crystal & space group & system & method & result & experimental value \\
\hline
Li3CuV4O12 & C2 & - & DFT (r2SCAN) & net magnetization 0.00 μB/atom & - \\
Co3Cr & R-3m, no. 166 & - & PET-OMat-S (machine-learned potential) & lowest optical phonon frequency at Γ (imaginary shown as negative) 104.7 cm⁻¹ & - \\
hexagonal close-packed Rh & - & -1% uniaxial strain along [0001] & DFT (r2SCAN) & electronic DOS in a window of about ±0.2 eV centered on the Fermi energy 1.617 states/eV per atom; σ_uniaxial (tensile > 0) -3.322 GPa & - \\
trigonal Bi2Ge2Te5 & - & -1% biaxial strain in the (0001) plane & rev-vdW-DF2 & E_strained − E_unstrained 1.488 meV atom⁻¹; average in-plane stress (tensile positive) -0.741 GPa & - \\
Ag5Ti2F13 & C2/m & - & PET-MAD-S 1.6 (machine-learned potential) & volume per atom 13.5 Å^3/atom & - \\
PbGe4 & I-4m2 & +3.6% biaxial strain in the (001) plane, other dimensions held & DFT (PBEsol) & avg. NN distance rNN 2.599 Å; shortest Pb nearest-neighbour distance 2.741 Å; longest Pb–neighbour distance in the first coordination sphere 2.744 Å & - \\
CoPdSi4 & P4/mmm, no. 123 & - & DFT (PBEsol) & lowest optical phonon frequency at Γ (imaginary shown as negative) 146.9 cm⁻¹ & - \\
fluorite MgF2 & Fm-3m & - & GW (G₀W₀@PBE) & computed band gap 10.08 eV & MgF2 (P42/mnm): optical gap = 11.8 eV (single crystal) \\